Calculated properties

Hf4Te3SeH4I4 (R3m)
functional: HSE06+D3
theoretical density: 7.958 g/cm^3
avg. NN distance rNN: 2.493 Å
a-axis lattice constant: 7.389 Å
cell parameter along the c axis: 22.34 Å
average bond length from Te to its 6 closest atoms: 2.884 Å
average bond length from Se to its 6 closest atoms: 2.718 Å

Al3AgCu2Y3 (P-6)
functional: r²SCAN
theoretical density: 5.438 g/cm^3
avg. NN distance rNN: 2.753 Å
a-axis lattice constant: 7.138 Å
cell parameter along the c axis: 4.033 Å
average bond length from Ag to its 9 closest atoms: 2.944 Å
average bond length from Cu to its 9 closest atoms: 2.792 Å

Cu10ZrHf5 (I4mm)
functional: r²SCAN
theoretical density: 10.96 g/cm^3
avg. NN distance rNN: 2.659 Å
a-axis lattice constant: 4.575 Å
cell parameter along the c axis: 23.44 Å
average bond length from Zr to its 9 closest atoms: 2.807 Å
average bond length from Hf to its 9 closest atoms: 2.751 Å

SrNb2O6 (P-31m)
functional: HSE
theoretical density: 4.740 g/cm^3
avg. NN distance rNN: 2.042 Å
a-axis lattice constant: 5.292 Å
cell parameter along the c axis: 5.337 Å
average bond length from Nb to its 6 closest atoms: 1.976 Å
experimental value: SrNb2O6 (monoclinic, P21/c): density 5.11 g/cm³ (298 K)

Ga2Al2Te3Se3 (P1)
functional: HSE
theoretical density: 4.753 g/cm^3
avg. NN distance rNN: 2.489 Å
a-axis lattice constant: 6.875 Å
unit-cell edge length b: 7.015 Å
cell parameter along the c axis: 7.125 Å
average bond length from Te to its 2 closest atoms: 2.577 Å

Hf2Pt4Se8TeS3 (P1)
functional: rev-vdW-DF2
theoretical density: 8.092 g/cm^3
avg. NN distance rNN: 2.509 Å
a-axis lattice constant: 7.023 Å
unit-cell edge length b: 7.025 Å
cell parameter along the c axis: 9.423 Å
average bond length from Te to its 3 closest atoms: 2.837 Å

Cu2Ni8Co2W3Mo (I4/mmm)
functional: GGA-PBEsol
theoretical density: 12.08 g/cm^3
avg. NN distance rNN: 2.543 Å
a-axis lattice constant: 5.089 Å
cell parameter along the c axis: 14.45 Å
average bond length from W to its 12 closest atoms: 2.549 Å
average bond length from Mo to its 12 closest atoms: 2.545 Å

Ni2Mn2Pd2CoFe (P2/m)
functional: GGA-PBEsol
remark: doubtful
theoretical density: 9.678 g/cm^3
avg. NN distance rNN: 2.475 Å
a-axis lattice constant: 4.453 Å
unit-cell edge length b: 2.594 Å
cell parameter along the c axis: 16.55 Å
β (conventional cell): 95.03 deg

GaInNi12MoV (I4mm)
functional: r²SCAN
theoretical density: 9.315 g/cm^3
avg. NN distance rNN: 2.488 Å
a-axis lattice constant: 5.085 Å
cell parameter along the c axis: 14.29 Å
average bond length from In to its 12 closest atoms: 2.590 Å
average bond length from Ga to its 12 closest atoms: 2.554 Å

In3TlSc4Se8 (R-3m)
functional: HSE
theoretical density: 5.474 g/cm^3
avg. NN distance rNN: 2.858 Å
a-axis lattice constant: 7.869 Å
cell parameter along the c axis: 23.09 Å
average bond length from In to its 6 closest atoms: 3.260 Å
average bond length from Tl to its 6 closest atoms: 3.268 Å

ZnMgSr4Sb3As (Cm)
functional: HSE
theoretical density: 4.566 g/cm^3
avg. NN distance rNN: 2.930 Å
a-axis lattice constant: 17.28 Å
unit-cell edge length b: 4.611 Å
cell parameter along the c axis: 8.037 Å
β (conventional cell): 90.81 deg

RuOsTa6 (C2/m)
functional: r²SCAN
theoretical density: 17.07 g/cm^3
avg. NN distance rNN: 2.778 Å
a-axis lattice constant: 9.072 Å
unit-cell edge length b: 6.481 Å
cell parameter along the c axis: 9.112 Å
β (conventional cell): 90.00 deg

Ga2MgAg2Y2 (C2/m)
functional: r²SCAN
theoretical density: 6.243 g/cm^3
avg. NN distance rNN: 2.739 Å
a-axis lattice constant: 10.30 Å
unit-cell edge length b: 4.550 Å
cell parameter along the c axis: 6.632 Å
β (conventional cell): 107.6 deg

Ge4Te3Se (R-3m)
functional: rVV10
theoretical density: 5.388 g/cm^3
avg. NN distance rNN: 2.713 Å
a-axis lattice constant: 8.117 Å
cell parameter along the c axis: 24.38 Å
average bond length from Te to its 3 closest atoms: 2.804 Å
average bond length from Se to its 3 closest atoms: 2.635 Å

Ba4Zn4P2BiSbO2 (P1)
functional: r²SCAN
theoretical density: 6.060 g/cm^3
avg. NN distance rNN: 2.424 Å
a-axis lattice constant: 6.583 Å
unit-cell edge length b: 7.098 Å
cell parameter along the c axis: 8.421 Å
average bond length from Sb to its 3 closest atoms: 2.717 Å

Cs4HF2Br (Pmmm)
functional: HSE
theoretical density: 3.846 g/cm^3
avg. NN distance rNN: 3.138 Å
a-axis lattice constant: 4.520 Å
unit-cell edge length b: 6.708 Å
cell parameter along the c axis: 9.262 Å
average bond length from H to its 6 closest atoms: 3.126 Å